Q: What does PET-OMAD-S (machine-learned potential) give for TlInCuCl2Br2 [Cmcm] (remark: doubtful: the cell and its end members may not have kept one structure)?
A: The ΔH_mix relative to Tl₂CuCl₂Br₂ (I4/mmm) and In₂CuCl₂Br₂ (I4/mmm) is -2.006 meV atom⁻¹.